Calculated properties

crystal, space group, theory, thermodynamic critical field μ₀H_c(T = 0 K) [mT]
Hf3S, Cmcm, "derived from Eliashberg theory (on r2SCAN's linear response, with PBEsol's spin-orbit correction)", 23